Relaxed structures from a DFT study of an Al vacancy near the interface of pseudomorphic Al0.25Ga0.75N on GaN(0001)

They can include metastable forms and reference structures, such as a clean host or a free molecule. Learned potentials proposed many of the starting structures, and made any amorphous part.

A periodic cell (Al19Ga140N160, charge -3), relaxed in r2SCAN:
319
Lattice="12.7344 0 0 0 11.0283 0 0 0 25.7721" pbc="T T T"
N 3.182 1.838 0.65
N 0 1.839 0.701
N 6.365 1.839 0.701
N 9.55 1.838 0.666
N 1.59 4.593 0.7
N 4.774 4.593 0.7
N 7.957 4.595 0.711
N 11.143 4.595 0.711
N 3.182 7.354 0.709
N 6.367 7.352 0.665
N 9.55 7.354 0.711
N 12.733 7.352 0.665
N 1.592 10.109 0.7
N 4.773 10.109 0.7
N 7.96 10.107 0.711
N 11.139 10.107 0.711
Ga 1.597 0.922 1.325
Ga 4.767 0.922 1.325
Ga 7.961 0.922 1.331
Ga 11.138 0.922 1.331
Ga 0.001 3.674 1.339
Ga 3.182 3.668 1.325
Ga 6.363 3.674 1.339
Ga 9.55 3.67 1.335
Ga 1.586 6.433 1.329
Ga 4.779 6.433 1.329
Ga 7.952 6.436 1.335
Ga 11.146 6.436 1.335
Ga 0.001 9.185 1.33
Ga 3.182 9.192 1.338
Ga 6.364 9.185 1.33
Ga 9.55 9.19 1.348
N 1.593 0.92 3.281
N 4.772 0.92 3.281
N 7.959 0.92 3.286
N 11.14 0.92 3.286
N -0.001 3.676 3.29
N 3.182 3.673 3.28
N 6.366 3.676 3.29
N 9.549 3.674 3.288
N 1.588 6.433 3.284
N 4.777 6.433 3.284
N 7.956 6.435 3.289
N 11.143 6.435 3.289
N -0.001 9.188 3.285
N 3.182 9.191 3.289
N 6.365 9.188 3.285
N 9.549 9.19 3.297
Ga 0 1.836 3.929
Ga 3.182 1.838 3.931
Ga 6.364 1.836 3.929
Ga 9.55 1.837 3.935
Ga 1.592 4.594 3.929
Ga 4.772 4.594 3.929
Ga 7.958 4.595 3.932
Ga 11.141 4.595 3.932
Ga 0 7.352 3.935
Ga 3.182 7.351 3.927
Ga 6.365 7.352 3.935
Ga 9.55 7.351 3.936
Ga 1.591 10.11 3.929
Ga 4.774 10.11 3.929
Ga 7.956 10.11 3.932
Ga 11.143 10.11 3.932
N -0.001 1.837 5.876
N 3.183 1.837 5.875
N 6.366 1.837 5.876
N 9.55 1.838 5.881
N 1.592 4.595 5.875
N 4.773 4.595 5.875
N 7.959 4.596 5.879
N 11.14 4.596 5.879
N -0.001 7.352 5.881
N 3.183 7.351 5.874
N 6.366 7.352 5.881
N 9.55 7.352 5.884
N 1.59 10.109 5.876
N 4.775 10.109 5.876
N 7.958 10.109 5.88
N 11.141 10.109 5.88
Ga 1.592 0.919 6.533
Ga 4.772 0.919 6.533
Ga 7.956 0.919 6.532
Ga 11.143 0.919 6.532
Ga 0 3.676 6.529
Ga 3.182 3.674 6.532
Ga 6.365 3.676 6.529
Ga 9.55 3.676 6.532
Ga 1.592 6.432 6.531
Ga 4.772 6.432 6.531
Ga 7.957 6.433 6.534
Ga 11.142 6.433 6.534
Ga 0 9.191 6.533
Ga 3.182 9.188 6.53
Ga 6.365 9.191 6.533
Ga 9.55 9.192 6.536
N 1.592 0.918 8.468
N 4.773 0.918 8.468
N 7.958 0.918 8.472
N 11.141 0.918 8.472
N 3.182 3.674 8.468
N 6.367 3.677 8.467
N 9.549 3.676 8.475
N 12.731 3.677 8.467
N 1.591 6.434 8.47
N 4.773 6.434 8.47
N 7.958 6.433 8.477
N 11.141 6.433 8.477
N 3.182 9.186 8.468
N 6.367 9.19 8.472
N 9.549 9.192 8.482
N 12.731 9.19 8.472
Ga 0.003 1.837 9.133
Ga 6.362 1.837 9.133
Ga 9.55 1.836 9.132
Ga 1.593 4.593 9.133
Ga 4.771 4.593 9.133
Ga 7.956 4.593 9.132
Ga 11.143 4.593 9.132
Ga 3.182 7.35 9.136
Ga 0.003 7.353 9.133
Ga 6.362 7.353 9.133
Ga 9.55 7.352 9.133
Ga 1.593 10.111 9.134
Ga 4.772 10.111 9.134
Ga 7.953 10.112 9.137
Ga 11.146 10.112 9.137
Ga 3.182 1.837 9.151
N 3.183 1.837 11.07
N 6.369 1.842 11.057
N 9.55 1.838 11.067
N 12.73 1.842 11.057
N 1.584 4.595 11.057
N 4.781 4.595 11.057
N 7.963 4.599 11.074
N 11.136 4.599 11.074
N 3.183 7.338 11.076
N 6.367 7.352 11.068
N 9.55 7.354 11.078
N 12.732 7.352 11.068
N 1.593 10.1 11.058
N 4.772 10.1 11.058
N 7.953 10.114 11.078
N 11.146 10.114 11.078
Ga 7.946 0.93 11.74
Ga 11.153 0.93 11.739
Ga 0.008 3.671 11.716
Ga 6.357 3.671 11.716
Ga 9.55 3.672 11.725
Ga 1.59 6.419 11.74
Ga 4.774 6.419 11.74
Ga 7.952 6.435 11.726
Ga 11.147 6.435 11.726
Ga 0.012 9.195 11.74
Ga 3.182 9.19 11.718
Ga 6.353 9.195 11.74
Ga 9.55 9.2 11.719
Ga 1.606 0.924 11.789
Ga 4.759 0.924 11.789
Ga 3.182 3.659 11.789
N 1.438 0.825 13.631
N 4.926 0.825 13.631
N 3.182 3.856 13.631
N 8.022 0.947 13.682
N 11.077 0.947 13.682
N 9.549 3.644 13.68
N 6.375 3.681 13.654
N 12.723 3.681 13.654
N 7.939 6.441 13.681
N 11.16 6.441 13.681
N 1.531 6.482 13.683
N 4.834 6.482 13.683
N 6.397 9.122 13.682
N 12.701 9.123 13.682
N 3.182 9.176 13.655
N 9.549 9.192 13.66
Ga 0.031 1.825 14.283
Ga 6.333 1.825 14.283
Al 9.55 1.841 14.285
Ga 1.614 4.581 14.283
Ga 4.75 4.581 14.283
Ga 7.951 4.585 14.294
Ga 11.148 4.586 14.294
Ga 3.182 7.343 14.282
Al 6.38 7.351 14.284
Ga 9.55 7.356 14.292
Al 12.72 7.351 14.284
Ga 1.593 10.131 14.28
Ga 4.772 10.131 14.28
Ga 7.948 10.125 14.283
Ga 11.151 10.125 14.283
N 9.55 1.843 16.185
N 6.379 7.349 16.185
N 12.721 7.349 16.185
N 6.382 1.879 16.255
N 12.717 1.879 16.255
N 1.545 4.59 16.255
N 4.82 4.59 16.255
N 7.929 4.576 16.26
N 11.169 4.576 16.26
N 3.183 7.384 16.255
N 9.55 7.389 16.257
N 1.615 10.07 16.254
N 4.75 10.07 16.254
N 7.991 10.095 16.254
N 11.108 10.095 16.254
Ga 1.577 0.908 16.831
Ga 4.787 0.908 16.831
Ga 7.961 0.928 16.846
Ga 11.138 0.928 16.845
N 3.183 1.838 16.798
Al 0.007 3.671 16.845
Ga 3.182 3.693 16.831
Al 6.357 3.671 16.845
Ga 1.582 6.436 16.843
Ga 4.783 6.436 16.843
Ga -0.001 9.183 16.844
Al 3.182 9.193 16.84
Ga 6.366 9.183 16.844
Al 9.55 9.196 16.841
Ga 9.549 3.668 16.851
Ga 7.953 6.433 16.85
Ga 11.146 6.433 16.85
N 3.182 9.19 18.748
N 9.549 9.187 18.743
N 1.54 0.889 18.846
N 4.824 0.889 18.846
N 8.006 0.937 18.817
N 11.093 0.937 18.817
N 9.549 3.637 18.82
N 3.182 3.735 18.846
N 6.368 3.677 18.751
N 12.731 3.677 18.751
N 7.93 6.447 18.819
N 11.169 6.447 18.819
N 1.547 6.469 18.816
N 4.817 6.469 18.816
N 6.382 9.14 18.816
N 12.717 9.14 18.816
Al 3.183 1.837 19.106
Ga 6.377 1.838 19.415
Al 9.55 1.836 19.409
Ga 12.722 1.838 19.415
Ga 1.584 4.608 19.414
Ga 4.781 4.608 19.414
Ga 7.95 4.587 19.407
Ga 11.149 4.587 19.407
Ga 3.182 7.361 19.399
Al 6.373 7.353 19.407
Ga 9.55 7.359 19.406
Al 12.727 7.353 19.407
Ga 1.584 10.095 19.412
Ga 4.781 10.095 19.412
Ga 7.963 10.109 19.401
Ga 11.136 10.109 19.401
N 3.183 1.838 21.201
N 9.55 1.838 21.308
N 6.37 7.352 21.307
N 12.729 7.352 21.307
N 6.378 1.882 21.386
N 12.722 1.882 21.386
N 1.546 4.582 21.385
N 4.819 4.582 21.385
N 7.929 4.578 21.378
N 11.17 4.578 21.378
N 3.183 7.385 21.374
N 9.55 7.392 21.376
N 1.622 10.076 21.384
N 4.742 10.076 21.384
N 7.992 10.091 21.375
N 11.107 10.09 21.375
Ga 1.621 0.935 21.908
Ga 4.744 0.935 21.908
Ga 3.182 3.641 21.908
Ga 7.962 0.923 21.968
Ga 11.137 0.923 21.968
Al 6.368 3.677 21.971
Ga 9.549 3.668 21.968
Al 12.731 3.677 21.971
Ga 1.585 6.435 21.966
Ga 4.78 6.436 21.966
Ga 7.952 6.436 21.967
Ga 11.147 6.437 21.967
Al 3.182 9.185 21.968
Ga 6.366 9.184 21.967
Al 9.549 9.192 21.968
Ga 12.733 9.184 21.967
N 1.629 0.941 23.904
N 4.736 0.941 23.904
N 7.995 0.937 23.934
N 11.104 0.937 23.934
N 3.182 3.632 23.904
N 9.549 3.635 23.934
N 6.369 3.677 23.87
N 12.729 3.678 23.87
N 1.555 6.455 23.933
N 4.809 6.455 23.933
N 7.924 6.453 23.933
N 11.175 6.453 23.933
N 6.369 9.149 23.933
N 12.73 9.149 23.933
N 3.182 9.187 23.868
N 9.549 9.189 23.868
Ga 0.006 1.838 24.511
Al 3.182 1.838 24.513
Ga 6.359 1.838 24.511
Al 9.55 1.837 24.537
Ga 1.594 4.589 24.51
Ga 4.771 4.589 24.51
Ga 7.954 4.592 24.527
Ga 11.145 4.593 24.527
Al -0.001 7.352 24.536
Ga 3.182 7.357 24.525
Al 6.365 7.352 24.536
Ga 9.55 7.356 24.527
Ga 1.595 10.114 24.509
Ga 4.77 10.114 24.509
Ga 7.961 10.107 24.526
Ga 11.138 10.107 24.526

A periodic cell (Al19Ga140N160, charge -2, net moment 1 μB), relaxed in r2SCAN:
319
Lattice="12.7344 0 0 0 11.0283 0 0 0 25.7721" pbc="T T T"
N 3.181 1.837 0.657
N 6.364 1.839 0.704
N 9.548 1.837 0.661
N 12.732 1.839 0.704
N 1.588 4.593 0.703
N 4.774 4.593 0.703
N 7.955 4.593 0.706
N 11.142 4.593 0.706
N 3.181 7.353 0.704
N 6.365 7.351 0.66
N 9.548 7.353 0.707
N 12.732 7.351 0.66
N 1.591 10.107 0.703
N 4.771 10.107 0.703
N 7.958 10.107 0.706
N 11.139 10.107 0.706
Ga 1.595 0.921 1.332
Ga 4.767 0.921 1.332
Ga 7.961 0.921 1.333
Ga 11.135 0.921 1.333
Ga 3.181 3.668 1.331
Ga 6.364 3.675 1.344
Ga 9.548 3.669 1.334
Ga 12.732 3.675 1.344
Ga 1.584 6.434 1.332
Ga 4.778 6.434 1.332
Ga 7.951 6.435 1.334
Ga 11.145 6.435 1.334
Ga 3.181 9.189 1.344
Ga 6.364 9.183 1.333
Ga 9.548 9.189 1.346
Ga 12.732 9.183 1.333
N 1.591 0.919 3.284
N 4.771 0.919 3.284
N 7.958 0.919 3.286
N 11.138 0.919 3.286
N 3.181 3.672 3.284
N 6.364 3.675 3.293
N 9.548 3.673 3.286
N 12.732 3.675 3.293
N 1.587 6.433 3.285
N 4.775 6.433 3.285
N 7.955 6.433 3.287
N 11.142 6.433 3.287
N 3.181 9.189 3.292
N 6.364 9.187 3.286
N 9.548 9.189 3.294
N 12.732 9.187 3.286
Ga 3.181 1.837 3.935
Ga 6.364 1.836 3.932
Ga 9.548 1.837 3.936
Ga 12.733 1.836 3.932
Ga 1.591 4.594 3.932
Ga 4.771 4.594 3.932
Ga 7.957 4.594 3.932
Ga 11.139 4.594 3.932
Ga 3.181 7.35 3.931
Ga 6.364 7.351 3.936
Ga 9.548 7.35 3.934
Ga 12.732 7.351 3.936
Ga 1.589 10.109 3.932
Ga 4.773 10.109 3.932
Ga 7.955 10.108 3.933
Ga 11.141 10.108 3.933
N 3.181 1.837 5.878
N 6.364 1.836 5.878
N 9.548 1.837 5.882
N 12.732 1.836 5.878
N 1.59 4.594 5.878
N 4.772 4.594 5.878
N 7.957 4.595 5.88
N 11.139 4.595 5.88
N 3.181 7.35 5.877
N 6.364 7.351 5.882
N 9.548 7.352 5.883
N 12.732 7.351 5.882
N 1.589 10.108 5.879
N 4.773 10.108 5.879
N 7.956 10.108 5.881
N 11.14 10.108 5.88
Ga 1.591 0.918 6.534
Ga 4.771 0.918 6.534
Ga 7.955 0.918 6.532
Ga 11.141 0.918 6.532
Ga 3.181 3.673 6.534
Ga 6.364 3.675 6.53
Ga 9.548 3.676 6.531
Ga 12.733 3.675 6.529
Ga 1.591 6.431 6.531
Ga 4.771 6.431 6.531
Ga 7.956 6.432 6.532
Ga 11.14 6.432 6.532
Ga 3.181 9.188 6.531
Ga 6.363 9.19 6.532
Ga 9.548 9.191 6.534
Ga 12.733 9.19 6.532
N 1.591 0.918 8.472
N 4.771 0.918 8.472
N 7.956 0.918 8.473
N 11.14 0.918 8.473
N 3.181 3.673 8.472
N 6.365 3.675 8.471
N 9.548 3.676 8.475
N 12.731 3.676 8.47
N 1.59 6.432 8.473
N 4.772 6.432 8.473
N 7.957 6.432 8.476
N 11.139 6.432 8.476
N 3.181 9.186 8.472
N 6.365 9.19 8.474
N 9.548 9.191 8.481
N 12.731 9.19 8.474
Ga 0.002 1.836 9.132
Ga 6.36 1.836 9.133
Ga 9.548 1.836 9.127
Ga 1.592 4.592 9.133
Ga 4.769 4.591 9.133
Ga 7.954 4.593 9.128
Ga 11.142 4.593 9.128
Ga 3.181 7.349 9.133
Ga 0.001 7.352 9.128
Ga 6.361 7.352 9.128
Ga 9.548 7.351 9.128
Ga 1.591 10.111 9.133
Ga 4.771 10.111 9.134
Ga 7.952 10.111 9.132
Ga 11.144 10.111 9.132
Ga 3.181 1.837 9.151
N 3.181 1.836 11.076
N 6.365 1.84 11.063
N 9.548 1.837 11.066
N 12.73 1.84 11.062
N 1.585 4.593 11.062
N 4.777 4.593 11.062
N 7.961 4.598 11.073
N 11.135 4.598 11.073
N 3.181 7.34 11.076
N 6.366 7.352 11.067
N 9.548 7.353 11.075
N 12.731 7.352 11.067
N 1.591 10.102 11.063
N 4.771 10.103 11.064
N 7.952 10.113 11.076
N 11.144 10.113 11.076
Ga 7.947 0.928 11.731
Ga 11.149 0.928 11.731
Ga 0.005 3.671 11.71
Ga 6.357 3.671 11.71
Ga 9.548 3.671 11.718
Ga 1.588 6.42 11.732
Ga 4.774 6.42 11.732
Ga 7.952 6.434 11.719
Ga 11.145 6.435 11.719
Ga 0.008 9.193 11.732
Ga 3.181 9.189 11.713
Ga 6.354 9.193 11.732
Ga 9.548 9.198 11.712
Ga 1.605 0.924 11.788
Ga 4.755 0.925 11.789
Ga 3.181 3.658 11.788
N 1.441 0.828 13.643
N 4.921 0.827 13.644
N 3.181 3.849 13.643
N 8.019 0.945 13.679
N 11.076 0.946 13.679
N 9.548 3.643 13.677
N 6.375 3.681 13.653
N 12.721 3.681 13.653
N 7.937 6.442 13.677
N 11.159 6.442 13.677
N 1.53 6.481 13.68
N 4.832 6.48 13.68
N 6.395 9.123 13.68
N 12.701 9.123 13.68
N 3.181 9.175 13.654
N 9.548 9.191 13.655
Ga 0.02 1.827 14.274
Ga 6.343 1.828 14.275
Al 9.548 1.841 14.277
Ga 1.606 4.586 14.273
Ga 4.755 4.586 14.274
Ga 7.953 4.588 14.285
Ga 11.143 4.588 14.285
Ga 3.181 7.341 14.273
Al 6.38 7.35 14.277
Ga 9.548 7.356 14.284
Al 12.717 7.35 14.277
Ga 1.588 10.121 14.272
Ga 4.774 10.12 14.273
Ga 7.949 10.123 14.275
Ga 11.147 10.123 14.275
N 9.549 1.843 16.181
N 6.376 7.348 16.18
N 12.721 7.348 16.18
N 3.181 7.382 16.248
N 7.99 10.094 16.248
N 11.107 10.093 16.248
N 6.381 1.878 16.255
N 12.716 1.878 16.254
N 1.544 4.588 16.253
N 4.818 4.588 16.254
N 7.929 4.577 16.253
N 11.168 4.577 16.253
N 9.549 7.388 16.251
N 1.614 10.07 16.253
N 4.748 10.069 16.253
N 3.183 1.835 16.444
Ga 1.561 0.899 16.805
Ga 4.802 0.898 16.805
Ga 7.965 0.924 16.838
Ga 11.132 0.924 16.838
Al -0.001 3.674 16.837
Ga 3.181 3.708 16.804
Al 6.364 3.674 16.837
Ga 9.548 3.669 16.845
Ga 1.58 6.438 16.835
Ga 4.782 6.438 16.835
Ga 7.954 6.433 16.844
Ga 11.143 6.433 16.844
Al 3.181 9.186 16.832
Ga 6.369 9.179 16.837
Al 9.548 9.193 16.834
Ga 12.727 9.18 16.836
N 6.367 3.676 18.741
N 12.729 3.676 18.741
N 3.181 9.187 18.738
N 9.548 9.188 18.737
N 1.61 0.929 18.805
N 4.753 0.928 18.806
N 7.994 0.936 18.81
N 11.103 0.936 18.81
N 9.548 3.637 18.813
N 3.181 3.651 18.805
N 7.926 6.45 18.812
N 11.171 6.45 18.812
N 1.554 6.455 18.809
N 4.809 6.455 18.809
N 6.37 9.148 18.809
N 12.727 9.148 18.809
Al 3.182 1.836 19.365
Ga 6.366 1.842 19.396
Al 9.549 1.836 19.403
Ga 12.731 1.842 19.396
Ga 1.584 4.593 19.395
Ga 4.778 4.593 19.395
Ga 7.951 4.59 19.403
Ga 11.146 4.59 19.403
Ga 3.181 7.357 19.397
Al 6.366 7.351 19.401
Ga 9.549 7.358 19.402
Al 12.731 7.351 19.401
Ga 1.593 10.103 19.394
Ga 4.769 10.103 19.394
Ga 7.962 10.105 19.399
Ga 11.134 10.105 19.399
N 3.181 1.836 21.277
N 9.549 1.837 21.299
N 6.366 7.351 21.298
N 12.731 7.351 21.298
N 6.366 1.875 21.366
N 12.731 1.875 21.366
N 1.555 4.575 21.365
N 4.807 4.575 21.366
N 7.924 4.575 21.37
N 11.172 4.575 21.37
N 3.181 7.388 21.366
N 9.549 7.39 21.369
N 1.622 10.087 21.365
N 4.74 10.087 21.365
N 7.99 10.089 21.368
N 11.106 10.089 21.367
Ga 1.599 0.922 21.952
Ga 4.764 0.922 21.952
Ga 7.962 0.921 21.962
Ga 11.135 0.921 21.962
Ga 3.181 3.664 21.952
Al 6.364 3.675 21.963
Ga 9.548 3.668 21.964
Al 12.732 3.675 21.963
Ga 1.584 6.435 21.961
Ga 4.779 6.435 21.961
Ga 7.95 6.436 21.964
Ga 11.146 6.436 21.964
Al 3.181 9.188 21.961
Ga 6.364 9.182 21.961
Al 9.548 9.19 21.966
Ga 12.732 9.182 21.961
N 1.625 0.938 23.918
N 4.737 0.938 23.918
N 7.992 0.938 23.925
N 11.105 0.938 23.924
N 3.181 3.633 23.918
N 9.548 3.634 23.926
N 6.365 3.675 23.86
N 12.732 3.675 23.86
N 1.554 6.452 23.924
N 4.808 6.452 23.924
N 7.922 6.452 23.926
N 11.175 6.452 23.926
N 6.365 9.148 23.924
N 12.732 9.148 23.924
N 3.181 9.189 23.859
N 9.548 9.189 23.862
Ga -0.001 1.84 24.521
Al 3.181 1.837 24.529
Ga 6.363 1.84 24.521
Al 9.548 1.836 24.534
Ga 1.587 4.591 24.521
Ga 4.775 4.591 24.521
Ga 7.952 4.591 24.525
Ga 11.144 4.591 24.525
Ga 3.181 7.355 24.523
Al 6.364 7.351 24.533
Ga 9.548 7.355 24.525
Al 12.732 7.351 24.533
Ga 1.593 10.107 24.521
Ga 4.769 10.107 24.521
Ga 7.96 10.106 24.524
Ga 11.137 10.106 24.524

A periodic cell (Al19Ga140N160, charge +2, net moment 1 μB), relaxed in r2SCAN:
319
Lattice="12.7344 0 0 0 11.0283 0 0 0 25.7721" pbc="T T T"
N 3.181 1.839 0.671
N 6.364 1.841 0.715
N 9.549 1.839 0.67
N 12.733 1.841 0.717
N 1.589 4.595 0.718
N 4.774 4.595 0.715
N 7.954 4.595 0.715
N 11.143 4.595 0.717
N 3.181 7.356 0.716
N 6.364 7.354 0.669
N 9.549 7.355 0.716
N 12.733 7.353 0.673
N 1.592 10.11 0.716
N 4.771 10.111 0.714
N 7.958 10.11 0.715
N 11.14 10.11 0.717
Ga 1.595 0.924 1.345
Ga 4.768 0.924 1.344
Ga 7.962 0.924 1.343
Ga 11.136 0.924 1.345
Ga 3.182 3.671 1.345
Ga 9.549 3.671 1.343
Ga 1.585 6.438 1.345
Ga 4.779 6.438 1.342
Ga 7.952 6.438 1.341
Ga 11.146 6.437 1.345
Ga 6.365 9.186 1.342
Ga 12.733 9.186 1.345
Ga 6.365 3.677 1.355
Ga 12.733 3.677 1.357
Ga 3.182 9.193 1.356
Ga 9.549 9.192 1.354
N 1.598 0.927 3.302
N 4.777 0.927 3.301
N 7.965 0.927 3.299
N 11.147 0.927 3.302
N 0.005 3.681 3.31
N 3.187 3.68 3.302
N 6.37 3.682 3.307
N 9.556 3.68 3.3
N 1.593 6.44 3.302
N 4.78 6.441 3.299
N 7.961 6.44 3.297
N 11.15 6.44 3.301
N 0.005 9.195 3.302
N 3.186 9.198 3.309
N 6.37 9.195 3.299
N 9.556 9.197 3.306
Ga 0.006 1.843 3.939
Ga 3.188 1.845 3.94
Ga 6.372 1.843 3.934
Ga 9.557 1.844 3.938
Ga 1.596 4.602 3.937
Ga 4.779 4.602 3.932
Ga 7.965 4.602 3.931
Ga 11.147 4.601 3.936
Ga 0.004 7.36 3.94
Ga 3.187 7.359 3.934
Ga 6.372 7.359 3.934
Ga 9.556 7.358 3.932
Ga 1.595 10.118 3.938
Ga 4.78 10.117 3.935
Ga 7.963 10.116 3.93
Ga 11.149 10.117 3.936
N 0.015 1.848 5.903
N 6.377 1.848 5.896
N 9.566 1.848 5.897
N 3.194 1.85 5.901
N 1.601 4.606 5.899
N 4.784 4.607 5.893
N 7.971 4.605 5.89
N 11.156 4.604 5.897
N 0.01 7.367 5.9
N 3.191 7.365 5.895
N 6.377 7.362 5.891
N 9.562 7.362 5.891
N 1.601 10.126 5.9
N 4.784 10.122 5.897
N 7.97 10.12 5.889
N 11.155 10.122 5.899
Ga 1.606 0.933 6.535
Ga 4.785 0.932 6.527
Ga 7.973 0.928 6.518
Ga 11.158 0.931 6.53
Ga 0.011 3.685 6.531
Ga 3.194 3.689 6.522
Ga 6.378 3.689 6.518
Ga 9.562 3.687 6.522
Ga 1.601 6.445 6.523
Ga 4.785 6.446 6.518
Ga 7.97 6.443 6.517
Ga 11.152 6.444 6.522
Ga 0.013 9.205 6.529
Ga 3.19 9.204 6.524
Ga 6.379 9.202 6.516
Ga 9.562 9.201 6.52
N 1.621 0.943 8.511
N 4.787 0.939 8.497
N 7.981 0.932 8.479
N 11.171 0.936 8.498
N 0.019 3.684 8.505
N 3.199 3.695 8.491
N 6.38 3.694 8.483
N 9.568 3.69 8.484
N 1.604 6.447 8.488
N 7.974 6.446 8.478
N 11.158 6.446 8.485
N 4.787 6.451 8.481
N 0.022 9.213 8.498
N 3.19 9.21 8.492
N 6.383 9.206 8.476
N 9.568 9.204 8.484
Ga 0.026 1.847 9.134
Ga 3.209 1.871 9.126
Ga 6.393 1.853 9.098
Ga 9.571 1.852 9.108
Ga 1.611 4.613 9.112
Ga 4.79 4.616 9.102
Ga 7.977 4.61 9.105
Ga 11.156 4.609 9.112
Ga 0.012 7.37 9.106
Ga 3.196 7.369 9.104
Ga 6.385 7.368 9.097
Ga 9.564 7.365 9.106
Ga 1.609 10.136 9.13
Ga 4.793 10.12 9.101
Ga 7.974 10.123 9.105
Ga 11.157 10.124 9.114
N 0.055 1.839 11.13
N 3.229 1.908 11.139
N 6.4 1.855 11.057
N 9.584 1.85 11.071
N 1.613 4.621 11.091
N 4.793 4.627 11.077
N 7.98 4.607 11.071
N 11.164 4.606 11.08
N 0.013 7.381 11.07
N 3.195 7.374 11.069
N 6.388 7.368 11.056
N 9.566 7.362 11.069
N 4.792 10.121 11.06
N 7.974 10.124 11.069
N 11.16 10.127 11.08
N 1.614 10.164 11.126
Ga 4.814 0.933 11.677
Ga 7.987 0.932 11.693
Ga 11.166 0.93 11.707
Ga 1.676 0.971 11.738
Ga 0.019 3.693 11.696
Ga 6.386 3.689 11.675
Ga 9.568 3.686 11.701
Ga 7.973 6.445 11.694
Ga 11.155 6.45 11.695
Ga 1.6 6.471 11.694
Ga 4.797 6.471 11.687
Ga 0.012 9.214 11.703
Ga 3.205 9.208 11.689
Ga 6.387 9.201 11.692
Ga 9.563 9.2 11.689
Ga 3.211 3.751 11.754
N 4.973 0.787 13.587
N 6.322 3.686 13.631
N 3.185 9.193 13.647
N 9.561 9.193 13.643
N 8.02 0.942 13.66
N 11.149 0.943 13.68
N 9.563 3.645 13.669
N 0.066 3.68 13.655
N 7.937 6.444 13.659
N 1.563 6.477 13.66
N 4.809 6.47 13.653
N 11.178 6.453 13.66
N 6.392 9.128 13.659
N 0.004 9.169 13.675
N 1.765 0.994 13.887
Ga 1.695 4.611 14.21
Ga 4.681 4.594 14.193
Al 9.562 1.845 14.268
Ga 6.401 1.861 14.266
Ga 7.949 4.598 14.272
Ga 11.156 4.609 14.281
Ga 3.192 7.348 14.272
Al 6.383 7.334 14.26
Al 12.725 7.345 14.267
Ga 9.55 7.351 14.278
Ga 1.597 9.999 14.348
Ga 4.797 10.045 14.28
Ga 7.965 10.11 14.272
Ga 11.136 10.11 14.295
Ga 12.686 1.891 14.351
N 2.875 1.518 14.519
N 2.952 1.582 15.805
N 9.523 1.832 16.16
N 6.342 1.871 16.216
N 1.559 4.545 16.187
N 4.775 4.546 16.173
N 7.909 4.565 16.226
N 11.164 4.565 16.233
N 6.358 7.335 16.155
N 12.713 7.324 16.159
N 3.173 7.369 16.23
N 9.537 7.376 16.235
N 4.719 10.063 16.229
N 7.971 10.084 16.232
N 11.09 10.079 16.247
N 12.67 1.867 16.271
N 1.583 10.02 16.268
Ga 4.833 0.858 16.805
Ga 7.955 0.908 16.846
Al 6.354 3.668 16.821
Ga 9.533 3.662 16.845
Al 12.71 3.672 16.849
Ga 1.565 6.442 16.838
Ga 4.778 6.441 16.832
Ga 7.946 6.422 16.847
Ga 6.37 9.158 16.849
Al 9.527 9.174 16.845
Ga 1.437 0.821 16.868
Ga 11.072 0.901 16.872
Ga 3.17 3.833 16.878
Ga 11.123 6.419 16.853
Ga 12.677 9.133 16.873
Al 3.169 9.158 16.865
N 4.7 0.935 18.731
N 6.345 3.669 18.706
N 12.72 3.669 18.727
N 3.165 9.171 18.738
N 9.53 9.18 18.731
N 1.601 0.922 18.776
N 7.965 0.93 18.792
N 11.084 0.925 18.812
N 3.164 3.612 18.764
N 9.533 3.628 18.794
N 1.543 6.432 18.786
N 4.792 6.431 18.781
N 7.91 6.442 18.795
N 11.158 6.44 18.8
N 6.346 9.142 18.793
N 12.711 9.134 18.811
Al 3.157 1.816 19.396
Ga 6.345 1.843 19.398
Al 9.525 1.832 19.418
Ga 12.704 1.84 19.421
Ga 1.553 4.583 19.424
Ga 4.782 4.581 19.418
Ga 7.938 4.584 19.41
Ga 11.125 4.584 19.419
Ga 3.169 7.337 19.417
Al 6.353 7.339 19.408
Ga 9.533 7.35 19.418
Al 12.714 7.333 19.419
Ga 1.577 10.079 19.424
Ga 4.749 10.09 19.406
Ga 7.947 10.096 19.417
Ga 11.111 10.091 19.428
N 3.168 1.829 21.272
N 9.533 1.831 21.296
N 6.345 1.868 21.344
N 6.351 7.344 21.289
N 12.724 7.34 21.298
N 4.728 10.089 21.35
N 12.721 1.868 21.362
N 1.55 4.565 21.36
N 4.791 4.565 21.355
N 7.909 4.567 21.358
N 11.162 4.567 21.365
N 3.171 7.38 21.361
N 9.537 7.382 21.366
N 1.61 10.084 21.363
N 7.977 10.083 21.363
N 11.095 10.081 21.372
Ga 1.584 0.915 21.98
Ga 4.753 0.917 21.977
Ga 7.948 0.916 21.976
Ga 11.119 0.915 21.982
Ga 3.171 3.656 21.98
Al 6.354 3.667 21.974
Ga 9.535 3.662 21.981
Al 12.719 3.668 21.982
Ga 1.574 6.43 21.985
Ga 4.77 6.43 21.981
Ga 7.938 6.429 21.978
Ga 11.135 6.429 21.983
Al 3.172 9.183 21.975
Ga 6.353 9.176 21.976
Al 9.535 9.182 21.983
Ga 12.719 9.172 21.984
N 1.619 0.936 23.926
N 4.73 0.936 23.923
N 7.982 0.937 23.925
N 11.1 0.936 23.93
N 3.175 3.63 23.925
N 9.542 3.634 23.929
N 6.357 3.671 23.86
N 12.727 3.673 23.866
N 1.55 6.448 23.93
N 4.802 6.448 23.927
N 7.915 6.449 23.927
N 11.17 6.45 23.931
N 6.356 9.147 23.924
N 12.727 9.146 23.931
N 3.176 9.186 23.861
N 9.541 9.187 23.868
Al 3.176 1.834 24.549
Ga 6.358 1.84 24.539
Al 9.542 1.836 24.547
Ga 12.726 1.84 24.541
Ga 1.58 4.589 24.542
Ga 4.772 4.588 24.539
Ga 7.946 4.59 24.538
Ga 11.139 4.59 24.541
Al 6.36 7.35 24.546
Al 12.727 7.349 24.55
Ga 3.177 7.354 24.54
Ga 9.543 7.354 24.54
Ga 1.589 10.103 24.54
Ga 4.763 10.104 24.538
Ga 7.954 10.105 24.538
Ga 11.13 10.104 24.541
